Simulation summary

Task: estimate the r2SCAN meta-GGA result for an O vacancy holding one H in amorphous Ga-Zn oxide (Ga:Zn = 2:1) (charge +1, with H bonded to Ga at 1.61 Å, Ga at 1.95 Å, and 2.58 Å from the nearest O) (remark: a learned potential made the glass; this method's wavenumbers just missed their lab check).
Answer: highest harmonic wavenumber of H 1710 cm^-1 and Bader charge on H -0.45 e

Q: What does HSE06 hybrid DFT give for near-interfacial V_O in an amorphous Al2O3/In3GaZn2O8 bilayer, both layers amorphous (within a-Al2O3, 0.4 Å beyond interface 1, first shell of 3 Al) (remark: one site in one model; this method missed its lab check)?
A: The isotropic 27Al hyperfine parameter at the most spin-polarized atom in charge state +1 is 564.9 MHz.